DFT results

SevenNet-l3i5 (machine-learned potential) predicts that MgCu2Zn2O5 (space group R3m) has a lowest optical phonon at the zone centre (negative if imaginary) of 41.84 cm⁻¹. r²SCAN+D3(BJ) gives SnPtS2Se2 (space group P-3m1, no. 164) (+2% biaxial strain parallel to (0001)) (remark: without LO-TO splitting) a highest zone-center phonon frequency of 328 cm⁻¹.